Crystal & Symmetry & Theory & Remark & Result \\
\hline
Fm-3m NaF(100) on Fm-3m PbSe(100) & - & r2SCAN+rVV10 & - & work of separation 0.314 J/m²; shortest distance across 2.89 Å; interface dipole -0.978 eV \\
tetragonal Sr$_{4}$P$_{2}$O(001)/tetragonal BAsO$_{4}$(100) & - & r2SCAN+rVV10 & - & work of separation 1.30 J/m²; shortest distance across 1.68 Å; interface dipole -2.57 eV \\
hexagonal MoSe$_{2}$(0001)/tetragonal Sr$_{4}$As$_{2}$O(001) junction & - & r2SCAN+rVV10 with HSE06 band edges & - & valence offset (film less substrate) -0.723 eV; conduction offset (film less substrate) -1.07 eV \\
Sc$_{3}$Si$_{5}$ contact on ZnTe(110) & - & DFT (r2SCAN) & - & interface energy 0.384 J/m² \\
BiTeBr on PbFI & - & r2SCAN+rVV10 & - & binding energy 9.27 meV/Å²; spacing 3.62 Å \\
cubic TiIr$_{3}$(110)/hexagonal AlN(11-20) & - & r2SCAN+rVV10 & this method failed a lab check: work of separation & work of separation 2.53 J/m² \\
Fm-3m ErAs(100) on Pm-3m SrTiO3(100) & - & r2SCAN+rVV10 with HSE06 band edges & this method failed a lab check: a barrier's change between two metals on one substrate; 4f levels left out & electron barrier 0.279 eV; hole barrier 3.06 eV \\
cubic KMgF$_{3}$(100)/orthorhombic Sr$_{2}$Nb$_{2}$O$_{7}$(010) junction, coincidence cell 2 & - & r2SCAN+rVV10 with HSE06 band edges & - & valence offset (film less substrate) -1.71 eV; conduction offset (film less substrate) 4.03 eV \\
Fm-3m BaF2(111) on Cmc21 Ag5SbS4(110), fit 2 & - & r2SCAN+rVV10 & - & work of separation 0.246 J/m²; shortest distance across 2.42 Å; interface dipole -0.299 eV \\
ZnInNS & Pca21 & derived from HSE06 and from an estimate of the branch point (r2SCAN) & - & shifted height of the branch point above the conduction-band bottom -0.04 eV \\
Pbcn FeAl3Si2(001) on Imma Zn2SnO4(001) [spinel (100)] & - & r2SCAN+rVV10 & this method failed a lab check: work of separation & work of separation 3.36 J/m² \\
P-3m1 Ta2C(01-11) on F-43m BP(110) & - & r2SCAN+rVV10 with HSE06 band edges & this method failed a lab check: a barrier's change between two metals on one substrate & electron barrier 1.28 eV; hole barrier 0.667 eV \\
NaTh$_{2}$B$_{3}$N$_{6}$ & C2/c & DFT (PBEsol) & - & net moment 0.00 μB per atom \\
R-3m Bi(01-12) on Pnma BiF3(100) & - & r2SCAN+rVV10 with HSE06 band edges & this method failed a lab check: a barrier's change between two metals on one substrate & hole barrier 4.37 eV \\
tetragonal PbClF(001)/hexagonal perovskite Ba$_{5}$Nb$_{4}$O$_{15}$(0001) & - & r2SCAN+rVV10 & - & work of separation 0.289 J/m²; shortest distance across 3.23 Å; interface dipole 0.355 eV \\
P4/nmm PbClF(001) on Pbam PbZrO3(001) & - & r2SCAN+rVV10 & - & work of separation 0.946 J/m²; shortest distance across 2.37 Å; interface dipole 1.48 eV \\
In0.75Ga0.25As/In0.125Ga0.875As0.625Sb0.375 on InP(001) & - & HSE06 + SOC & - & electron barrier from the first layer into the second 0.419 eV; hole barrier from the first layer into the second -0.271 eV; theoretical first layer's gap 0.448 eV; theoretical second layer's gap 0.596 eV \\
ferroelectric orthorhombic HfO$_{2}$(210)/trigonal SiO$_{2}$(10-10) junction & - & r2SCAN+rVV10 with HSE06 band edges & - & valence offset (film less substrate) 0.748 eV; conduction offset (film less substrate) -1.08 eV \\
hexagonal LaZn$_{5}$(11-21)/cubic MgAu(110) & - & r2SCAN+rVV10 & - & work of separation 1.93 J/m²; shortest distance across 2.48 Å; contact potential -0.290 eV \\
P42/nmc HfO2(100) on F-43m SiC(110) & - & r2SCAN+rVV10 & - & work of separation 2.44 J/m²; shortest distance across 1.66 Å; interface dipole -2.94 eV \\
rhombohedral CdCl$_{2}$(0001)/rhombohedral Sr$_{2}$NI(0001) & - & r2SCAN+rVV10 & - & work of separation 0.129 J/m²; shortest distance across 3.83 Å; interface dipole 0.105 eV \\
β-Lu$_{2}$Si$_{2}$O$_{7}$(010)/tetragonal Ca$_{4}$As$_{2}$O(103) & - & r2SCAN+rVV10 & - & work of separation 1.31 J/m²; shortest distance across 2.11 Å; interface dipole -0.797 eV \\
YMgIr & P-62m & DFT (r2SCAN) & - & shear modulus 42 GPa; Young's modulus 110 GPa \\
rock-salt LiF(100)/rhombohedral Cs$_{2}$O(10-14) junction, coincidence cell 2 & - & r2SCAN+rVV10 with HSE06 band edges & - & valence offset (film less substrate) -4.91 eV; conduction offset (film less substrate) 4.67 eV \\